Calculated properties

1. adsorbate-free (111) surface of CoSi2 with Si/Co/Si as its top three atomic layers, Si atom (bonded to H and 3 N) of intact adsorbed SiH(NMe2)3, coverage 0.91 per nm²: r2SCAN+rVV10 (remark: at best metastable, as a reacted form is lower) Si–H bond length 1.46 angstrom, min. Si-N bond distance 1.71 angstrom, longest Si–N bond length 1.81 angstrom, vertical position with respect to the top non-H surface atom prior to adsorption 2.7 angstrom